First-principles data

Q: What does PET-OMat-S+D3(BJ) (machine-learned potential) give for ordered WSe1.25Te0.75 (space group P3m1) (-2.25% uniaxial strain along [1-100], other dimensions held)?
A: The E_strain is 5.856 meV atom⁻¹ and the uniaxial stress (+ tensile, − compressive) is -3.987 GPa.

Q: What does CHGNet 0.3.0 (machine-learned potential) give for WLa2O6 (space group I-42m) (-2% biaxial strain in the (001) plane)?
A: The E_strain is 4.322 meV atom⁻¹ and the half-trace of the in-plane stress tensor (compression negative) is -1.941 GPa.

Q: What does Tersoff (force field) give for silicon carbide (SiC) (space group I-4m2) (+1% biaxial strain in the (001) plane)?
A: The E_strain is 1.931 meV atom⁻¹ and the half-trace of the in-plane stress tensor (compression negative) is 2.884 GPa.

Q: What does PBEsol give for ordered In0.25Ga0.75P (space group Cm) (+3.6% biaxial strain in the (100) plane, other dimensions held)?
A: The E_strain is 30.09 meV atom⁻¹ and the half-trace of the in-plane stress tensor (compression negative) is 5.929 GPa.